Computed values

Within r2SCAN+rVV10, Ba$_{4}$SnTe$_{5}$ (I4/mmm) is found to have a mean atomic volume of 41.1 A^3/atom.
Within DFT-r2SCAN, BiNbTi$_{2}$ (P4/mmm) is found to have a Fermi-level density of states g(E$_{F}$) in the presence of SOC of 0.73 per eV per atom.
Bi$_{2}$Li$_{3}$Tb (P$\bar{3}$m1) was studied in DFT-r2SCAN, where its average Bader volume of Li equals 3.9 Å3, its average Bader volume of Tb equals 20.1 Å3 and its average Bader volume of Bi equals 52.2 Å3.
Within DFT-r2SCAN, CrO$_{4}$Tl$_{2}$ (Pnma) is found to have an electron density-of-states effective mass of 5.3 m_0, an effective density of states in the conduction band at room temperature of 3e+20 cm^-3, an energy separation to the next conduction band of 0.00 eV, a m$_{h}$* of 1.8 m_0, a hole DOS mass m$_{dh}$ of 3.2 m_0 and an effective density of states in the valence band at room temperature of 1.4e+20 cm^-3.
Tl2ScGaI6 (R3) was studied in r2SCAN+rVV10, where its calculated direct band gap equals 2.09 eV and its calculated E$_{g}$ (with SOC) equals 1.97 eV.
Within r2SCAN+rVV10, AsTeU (P4/nmm) is found to have an average Bader charge of U of 1.65 e, an average Bader charge of As of -0.68 e and an average Bader charge of Te of -0.97 e.
Ru9Zn7Sb8 (Fm-3m) was studied in DFT-r2SCAN, where its per-atom electron population of the occupied Sb(5p) states equals 3.4 and its DOS-weighted average of E − E$_{F}$ over occupied Sb 5p states equals -3.59 eV.
Within DFT-r2SCAN, Al$_{2}$Ni$_{2}$PdPtTi$_{2}$ (P$\bar{4}$m2) is found to have an average Bader volume of Ti of 9.4 Å3, an average Bader volume of Ni of 15.6 Å3, an average Bader volume of Pd of 21.7 Å3, an average Bader volume of Pt of 24.9 Å3 and an average Bader volume of Al of 7.2 Å3.
Sc2MgHf (R-3m) was studied in DFT-r2SCAN, where its CIE 1976 lightness equals 80, its colour parameter a* equals 2, its b* coordinate in CIELAB colour space equals -1 and its colour coordinate C* (CIELAB) equals 2.
Within DFT-r2SCAN, CuGdOSe (P4/nmm) is found to have a separation of the two highest valence bands in the VBM spin channel of 0.00 eV.
Ni$_{2}$SnV (C2/m) was studied in DFT-r2SCAN, where its log-log slope of magnetic moment versus volume equals 1.77 and its bulk modulus under hydrostatic loading equals 164 GPa.
Zr3RuAl3Si2 (P-62m) was studied in DFT-r2SCAN, where its mean atomic volume equals 16.9 A^3/atom.
Br$_{2}$Cl$_{6}$CrSn$_{3}$ (C2/m) was studied in r2SCAN+U+rVV10, where its Cr-projected spin moment magnitude from a calculation with spin-orbit coupling equals 3.45 μB.
Within r2SCAN+rVV10, AsGeS (Pnna) is found to have a hole DOS mass m$_{dh}$ of 1.8 m_0, an effective density of states in the valence band at room temperature of 6.1e+19 cm^-3 and a ΔE(VB1–VB2) of 0.00 eV.
Within DFT-r2SCAN, LaRuGeSi (P21/m) is found to have an elastic stiffness constant C$_{11}$ of 225 GPa, an elastic stiffness constant C$_{12}$ of 95.4 GPa, an elastic stiffness constant C$_{13}$ of 64.3 GPa, an elastic stiffness constant C$_{22}$ of 166 GPa, an elastic stiffness constant C$_{23}$ of 72.7 GPa and an elastic stiffness constant C$_{33}$ of 219 GPa.
Within r2SCAN+rVV10 shifted to the HSE06 gap, Br$_{8}$PtSr$_{2}$ (C2/m) is found to have a static index of refraction (electronic only) of 2.06, an ion-clamped dielectric constant of 4.25, a 589 nm refractive index of 2.27, a long-wavelength birefringence of 0.092, an optical anisotropy Δn (589 nm) of 0.216 and a direct absorption edge (α = 1 μm⁻¹) of 2.42 eV.
Within DFT-r2SCAN, HMg$_{2}$O$_{5}$P (Pnma) is found to have an effective hole mass parallel to b of 7.3 m_0, an effective hole mass parallel to a of 9.8 m_0 and a hole mass parallel to the c-axis of 45 m_0.
BFeV (P$\bar{6}$2m) was studied in DFT-r2SCAN, where its heat of formation equals -0.50 eV/atom.
Within DFT-r2SCAN, GaIr$_{4}$MgSc$_{2}$ (P4/mmm) is found to have a principal component of the electric field gradient at the magnesium site of 0.10 ×10²¹ V/m², a quadrupole asymmetry parameter for magnesium of 0.00, a size of the Mg NMR quadrupolar coupling C$_{Q}$ of 0.460 MHz and a Mg NQR frequency ν$_{NQR}$ (highest line) of 0.138 MHz.
Within DFT-r2SCAN, ZrNbCo (Imma) is found to have a calculated band-gap energy of 0.00 eV.
Ag$_{2}$GdO$_{4}$Pr (P$\bar{3}$m1) was studied in DFT-r2SCAN, where its heat of formation equals -2.31 eV/atom.
Ba3Rh2H12 (P-3m1) was studied in DFT-r2SCAN, where its average Bader charge of Ba equals 1.52 e, its average Bader charge of Rh equals 0.10 e and its average Bader charge of H equals -0.40 e.
Au$_{2}$CuGe (P4/mmm) was studied in DFT-r2SCAN, where its principal component of the electric field gradient at the copper site equals 1.97 ×10²¹ V/m², its quadrupole asymmetry parameter for copper equals 0.00, its size of the Cu NMR quadrupolar coupling C$_{Q}$ equals 10.5 MHz, its Cu NQR frequency ν$_{NQR}$ (highest line) equals 5.23 MHz, its principal component of the electric field gradient at the germanium site equals -4.78 ×10²¹ V/m² and its quadrupole asymmetry parameter for germanium equals 0.00.
Within DFT-r2SCAN, Co$_{2}$N (Pbcn) is found to have a heat of formation of 0.20 eV/atom.